Calculated properties

r²SCAN+rVV10 predicts that a surface Ru atom (bonded to 9 Ru, and to Si of the adsorbate; level with the adsorbate-free surface's top heavy atom) beside the adsorbed product of the step SiH3(NiPr2) → SiH3* + NiPr2* on clean (0001) surface of ruthenium (coverage 0.99 per nm²) (remark: the product may have lower forms) has a Ru-Ru bond length (min) of 2.60 Å, a maximum bond distance r_max(Ru–Ru) of 2.78 Å and a d(Ru–Si_ads) of 2.31 Å.